First-principles data

Mo-Pd compound MoPd7 (#69) by DFT-PBEsol (remark: doubtful: it relaxed to a cell whose proportions differ from the given one's by over 8%) => near-Fermi-level density of states (DOS, window half-width ≈ 0.4 eV) 1.004 states/eV per atom
Ga3N2P (I-4m2), neutral Ga vacancy (next to 4 N), 30-atom cell by DFT (r2SCAN) => mean outward relaxation of the nearest neighbours around the defect 0.226 angstrom, maximum host-atom displacement 0.232 angstrom
(110) As1 Ca2 P1 Sn2 surface (#99), 11.8 Å film by WC => near-Fermi-level density of states (DOS, window half-width ≈ 0.2 eV) 0.276 states/eV per atom
lanthanum scandium iron oxide La2ScFeO6 (#2), Li_i^× center, 30-atom cell, from the pure elements by DFT (r2SCAN) (remark: not the ground state; doubtful: it includes the strain energy of another functional's geometry) => ΔEf 1.16 eV
Ca2Pd4SnSi3 (P-4m2) by HISS => near-Fermi-level density of states (DOS, window half-width ≈ 0.4 eV) 0.358 states/eV per atom
YBO2Se (Cmc21), (100) surface, 8.4 Å film by hybrid DFT (HSE06) => average nearest-neighbour interatomic distance 1.823 angstrom, film thickness measured between the outermost atomic centers 6.304 angstrom, minimum atomic pair distance r_min 1.319 angstrom
Mg-Co-Pd compound MgCoPd6 (#123) by hybrid DFT (HSE06) => near-Fermi-level density of states (DOS, window half-width ≈ 0.4 eV) 0.516 states/eV per atom, DOS spin polarization near EF -41.14 %, maximum site-projected spin moment 2.554 μ_B
titanium tungsten oxide TiWO5 (#25), Ga_Ti center, 25% Ga by DFT-PBEsol => near-Fermi-level density of states (DOS, window half-width ≈ 0.4 eV) 0.279 states/eV per atom
vanadium niobium tantalum oxide VNb2TaO8 (#10), Fe_Nb center, 1 in 4 by DFT-PBEsol => near-Fermi-level density of states (DOS, window half-width ≈ 0.4 eV) 0.472 states/eV per atom, DOS spin polarization near EF 7.59 %, net magnetic moment of the simulation cell (spin only) 8.315 μ_B, maximum site-projected spin moment 3.390 μ_B
gamma-molybdenum monocarbide, vanadium atom occupying a molybdenum lattice site, 1 in 18 by DFT-PBEsol => energy of substitution 0.11 eV
yttrium sulfide Y8S7 (#139), V_Y^× center (site 1 of 3), 30-atom cell, S-rich by hybrid DFT (HSE06) (remark: doubtful: it includes the strain energy of another functional's geometry) => ΔEf -2.74 eV
fluorite-type PtSn2 (#225) by PET-OMAD-S (machine-learned potential) => E_f -0.48 eV/atom
cesium magnesium thallium telluride CsMgTlTe2 (#12), (010) surface plane, 4.7 Å film by HSEsol => computed minimum direct band gap 2.857 eV
Nb-Rh-Cu-Al compound Nb3Rh2Cu2Al (#25) by DFT (r2SCAN) => near-Fermi-level density of states (DOS, window half-width ≈ 0.4 eV) 0.683 states/eV per atom
Mn3Ga2Al (Cmmm), neutral Mn vacancy (next to 2 Al, 6 Ga and 4 Mn), 36-atom cell by hybrid DFT (HSE06) => near-Fermi-level density of states (DOS, window half-width ≈ 0.4 eV) 0.340 states/eV per atom, DOS spin polarization near EF -31.12 %, net magnetic moment of the simulation cell (spin only) 59.48 μ_B, maximum site-projected spin moment 3.951 μ_B
chalcopyrite zinc silicon phosphide (#122), Sb_Zn center, 1 in 10 by PET-OMat-S (machine-learned potential) => energy of substitution 3.03 eV